Calculated properties

β-Ga2O3 (space group C2/m), Al on Ga's site next to Li on Ga's site, charge -1, spin 1/2, on the Ga site with 4 O at a mean 1.84 Å and the Ga site with 6 O at a mean 2.00 Å, about C1 symmetry, nucleus: Ga with 6 O at 1.93 to 2.09 Å, 2.01 Å from the atom with the most spin by DD-PBE0 on HSE06 geometries → quadrupole coupling eQVzz/h of ⁶⁹Ga 13.4 MHz, net spin on the atom (in its Voronoi cell) -0.007 electrons
gallium nitride, Cd on the Ga site complexed with Fe on the Ga site, charge -1, spin 5/2, about Cs symmetry, nucleus: Ga with 4 N at 1.94 to 1.95 Å, 3.17 Å from the atom with the most spin, mean of 2 alike, the higher in isotropic coupling's size of 2 such by PBEsol on HSE06 geometries → quadrupole coupling eQVzz/h of ⁶⁹Ga 1.75 MHz, net spin on the atom (in its Voronoi cell) 0.012 electrons